| crystal | symmetry | case | theory | calculated bandgap [eV] | measured |
|---|---|---|---|---|---|
| (010) monoclinic SnGeTe₂ surface | #8 | 6.4 Å thick layer | HSE06@PBE | 0.56 | - |
| TiGe2SiO8 | Pmmn | - | r2SCAN | 2.18 | - |
| trigonal HfPI | #156 | - | HSEsol | 2.15 | - |
| CdZnSiS4 | Imma | - | HSE03 | 1.34 | - |
| monoclinic indium gallium selenide InGa₅Se₆ | #8 | 2D sheet, number of layers: 1 | PBE+D3(BJ) | 1.91 | - |
| rhombohedral lead cadmium telluride PbCdTe₂ | #160 | 2D sheet, 3-layer | PBE+D3 | 0.71 | - |
| (11-20) AlB2-type HfB₂ surface | - | 6.3 Å thick layer | r2SCAN | 0.00 | bulk HfB2 (P6/mmm): band gap 0 eV (a metal, no gap) |
| Ag | - | thin (10-10)-oriented layer, thickness ≈ 7 Å, Au substituted for the outermost Ag | PBEsol | 0.00 | - |